1. ordered Sn<sub>0.75</sub>Ge<sub>0.25</sub>O<sub>2</sub> in P-4m2, under biaxial strain of -2% in the (110) plane: r²SCAN theoretical minimum direct band gap 2.417 eV